Computed values

* LiNa2AgO2 [C2/c, #15]: GGA-PBE (remark: doubtful: the cell and its end members may not have kept one structure) energy relative to the composition-weighted average of LiAg3O2 and LiNa3O2 in their Ibam forms -83.55 meV per atom
* LiNaAg2O2 [C2/c]: GGA-PBE (remark: doubtful: the cell and its end members may not have kept one structure) energy relative to the composition-weighted average of LiAg3O2 and LiNa3O2 in their Ibam forms -86.84 meV per atom